Simulation summary

formula & space group & system & method & result \\
\hline
thallium bismuth oxide (TlBiO2) & Pbcm, No. 57 & - & DFT (r2SCAN) & volumetric mass density 8.57 g/cm3; formation energy with respect to competing phases 6 meV/atom; E_coh per atom 3.58 eV per atom \\
LiBa3Ta2O5(BO3)2F & Amm2, No. 38 & - & DFT (r2SCAN) & atomic volume 13.6 Å³ per atom \\
magnesium cadmium sulfide (MgCdS2) & I-42d, No. 122 & - & DFT (r2SCAN) & shear modulus 19 GPa; Young's modulus (Y) 52 GPa \\
potassium aluminum oxide (K5AlO4) & Pbca, No. 61 & temperature: 300 & Boltzmann equation in PBEsol & average lattice thermal conductivity at room temperature from the Boltzmann transport equation (PBEsol) 0.81 W/(m·K); phonon thermal conductivity κ_ph in the direction where it is lowest, from the Boltzmann equation with the PBEsol functional at room temperature 0.76 W/(m·K); lattice thermal conductivity anisotropy κ_max/κ_min at room temperature (PBEsol, BTE) 1.15; phonon ⟨Γ/ω⟩ at room temperature (PBEsol, BTE) 5.15 %; κ_C/(κ_P + κ_C) at room temperature (PBEsol phonon BTE) 55.68 % \\
Li2MgCrRe2B6P12 & Cmc21 & - & hybrid DFT (HSE06) & volumetric mass density 4.70 g/cm3; formation energy with respect to competing phases 100 meV/atom \\
copper beryllium tin telluride (Cu2Be7SnTe10) & P-421m, No. 113 & - & DFT (r2SCAN) & shear modulus 35 GPa; Young's modulus (Y) 86 GPa \\
boron monosulfide (BS) & P-3m1, No. 164 & temperature: 300 & r2SCAN+rVV10 & four-phonon scattering fraction for heat-carrying modes at room temperature from the Boltzmann transport equation with r2SCAN 2.1 %; phonon mean free path at which the normalized cumulative κ_L reaches 0.5 (BTE with r2SCAN, T = 300 K) 274.2 nm \\
LuB2C2 & P4/mbm, No. 127 & - & DFT (r2SCAN) & volumetric mass density 7.57 g/cm3; formation energy with respect to competing phases 30 meV/atom; E_coh per atom 6.87 eV per atom; N(E_F) 0.15 per eV per atom \\